Calculated properties

Crystal & Symmetry & Functional & Result \\
\hline
BaSr$_{2}$UO$_{6}$ & No. 7 & r²SCAN & hole mass along the b-axis 3.3 m_e; m$_{h}$* (2° from a) 3.3 m_e; m* of holes at 2° from the normal to (001) 7.2 m_e \\
Na$_{2}$BiSbO$_{4}$ & No. 5 & r2SCAN with spin–orbit coupling & VB spin splitting 65 meV; VB spin-splitting coefficient α 0.45 eV Å; conduction-band spin splitting 140 meV; coefficient α of the linear-in-k spin splitting in the conduction band 0.96 eV Å \\
Mn4OF6 & P63mc & r2SCAN+U & shortest Mn–O bond length 1.95 Å; shortest Mn–F bond length 2.09 Å \\
K$_{2}$Ac$_{2}$RhO$_{7}$ & No. 167 & r²SCAN & volume per atom 15.6 Å³ per atom \\